Calculated properties

Cu incorporated on the Al sublattice in rhombohedral perovskite AlLaO3 (M_tot = 1 μ_B at q = -1, M_tot = 0 μ_B at q = -2) was studied in HISS, where its configuration coordinate displacement ΔQ for the -1/-2 transition equals 2.61 amu^½ Å and its maximum displacement of any atom between the q = -1 and q = -2 geometries equals 0.15 Å.
Within G0W0@ωB97X-D3(BJ)//ωB97X-D3(BJ), gaseous MoCpMe(CO)3 (name: tricarbonyl(cyclopentadienyl)(methyl)molybdenum) (remark: not checked against measurements) is found to have a BE of occupied level 1 (levels counted from the highest, degeneracies grouped) of 7.7 eV, a BE of occupied level 2 (levels counted from the highest, degeneracies grouped) of 9.3 eV, a BE of occupied level 3 (levels counted from the highest, degeneracies grouped) of 9.8 eV, a BE of occupied level 4 (levels counted from the highest, degeneracies grouped) of 10.1 eV, a BE of occupied level 5 (levels counted from the highest, degeneracies grouped) of 13.0 eV and a BE of occupied level 6 (levels counted from the highest, degeneracies grouped) of 13.7 eV.
As at the bcc Mo Σ3(110) twist grain boundary (0.84 nm² per solute atom) was studied in RPBE (remark: only its sign in r2SCAN was checked against measurements), where its change in ideal work of separation per segregant atom, Rice-Wang thermodynamic model, segregant at its most favourable site on either fracture surface (negative if embrittling) equals -2.26 eV.
Within LAK on r2SCAN geometries, an In atom (neighbours O at 2.11, 2.14, 2.29, 2.31 and 2.35 Å; H at 1.80 Å; nearest metal Ga at 3.19 Å; 1.8 Å from the defect) at two interstitial H from a split H2 (charge 0; as one H on metal and a hydroxyl; the metals nearest to either H are In at 1.8 Å, Ga at 2.3 Å, In at 2.7 Å, In at 2.7 Å and In at 2.8 Å) in amorphous oxide of In and Ga in the atomic ratio 1:1 (remark: such values missed their lab check, which had only other elements; a learned potential made the glass) is found to have a ¹¹⁵In nuclear quadrupole coupling constant (C_Q) of -289 MHz and an electric field gradient asymmetry parameter of 0.61.
the intermediate in the aqueous cleavage of the Si-H bond of Si-H at a corner of a ten-atom cage cut from silicon and capped with H, as on a (111) face (a cluster model of silicon) by water (helped by H3PO4) (3 further explicit waters, etchant at 1 mol/L, associative path; at this point: adduct) was studied in ωB97M-V/SMD//B3LYP-D4, where its Wiberg bond index of the Si–H bond to the leaving group equals 0.60, its central Si atomic charge (IAO) equals 0.48 e, its q_IAO(leaving H) equals -0.29 e and its WBI(Si–O, new bond) equals 0.54.
a 2-atom Sb cluster on hydroxylated monoclinic HfO2(-111), with 2.3 terminal OH and 2.3 bridging OH per nm² (lowest total energy among the structures sampled, no cluster-surface reaction) was studied in r2SCAN+rVV10 (remark: this method missed its lab check), where its average adatom–adatom binding energy per atom of the cluster, isolated-adatom reference (positive = attractive) equals 1.09 eV, its reaction energy for cluster(N) → cluster(N−1) + isolated adatom, all adsorbed equals 2.18 eV and its E_bind per atom, free-atom reference (positive = stable) equals 1.98 eV.
a single Sb adatom on θ-TaN(0001), with a full layer of NH in the places of the next N was studied in rev-vdW-DF2 (remark: an idealized termination), where its adatom–N bond length (shortest) at the lowest-barrier diffusion transition state equals 2.09 Å, its adatom height at the transition state of the easiest hop, relative to the clean surface's outermost atom equals 0.62 Å, its Bader charge at the transition state of the lowest-barrier hop equals 1.09 e and its abs(ms) of the adatom from Hirshfeld partitioning, saddle point of the lowest-barrier hop equals 0.34 Bohr magnetons.
Within hybrid DFT (HSE06), V_O near the HfO2/GaN(0001) interface (amorphous HfO2 on GaN(0001) (Ga face), interface no. 1, 0.8 Å from the interface into the HfO2, nearest neighbours 1 Ga + 2 Hf) (remark: one site in one model; this method missed its lab check) is found to have an isotropic Ga-69 hyperfine coupling constant of the atom with the largest spin density, charge state +1 of 1152.1 MHz.